Calculations on a Zn atom (bonded to 4 O; 3.28 Å from the defect) at interstitial H (charge -1; as a hydroxyl; nearest metals Ga at 2.4 Å, In at 2.5 Å, In at 2.8 Å, In at 3.2 Å and Zn at 3.3 Å) in non-crystalline InGaZnO$_{4}$ formed by cooling at 3 kelvin per picosecond with r2SCAN meta-GGA (remark: not checked against measurements; a learned potential made the glass; it may ionize in a larger cell; metals trap two of the electrons, and in HSE06 such forms are almost never as stable as charge +1; includes a lasting rearrangement of the glass; without the cell's charged background, about 0.2 eV higher per unit of positive charge; with the core hole its sign may differ) yield an initial-state chemical shift of the Zn 1s binding energy from its mean in the defect-free film of 0.43 eV and a Zn 1s binding energy shift in the initial-state approximation, relative to the same atom without the defect of 0.07 eV.